Simulation summary

With rev-vdW-DF2, we obtain for an ordered monolayer of the thiol C6H6S (R-SH → RS* + H*, R = phenyl, H* on a surface anion) on bare tetragonal SrTiO3(001), SrO-ended (2.2 molecules per nm², 2 per cell) (remark: not checked against measurements) a ΔE_rxn per molecule (vs uncoated surface + gas, negative if favourable) of -2.11 eV and a reaction energy per unit area relative to the uncoated surface and gas-phase molecules (negative = favorable) of -4.6 eV/nm².

Calculations on an ordered monolayer of the carboxylic acid C7HF5O2 (R-COOH → RCOO* + ½ H2, R = pentafluorophenyl) on bare Al(111) (2.9 molecules per nm², 1 per cell) with optB88-vdW on rev-vdW-DF2 geometries (remark: not checked against measurements; a thicker slab binds a little more weakly) yield a ΔE_rxn per molecule (vs uncoated surface + gas, negative if favourable) of -2.42 eV.

Calculations on an ordered monolayer of the thiol C11H25NS (R-SH → RS* + H*, R = 11-aminoundecyl, H* on a surface anion) on bare GaN(10-10) (3.04 molecules per nm², 1 per cell) with rev-vdW-DF2 (remark: not checked against measurements) yield a ΔE_rxn per molecule (vs uncoated surface + gas, negative if favourable) of -3.64 eV and a reaction energy per unit area relative to the uncoated surface and gas-phase molecules (negative = favorable) of -11.1 eV/nm².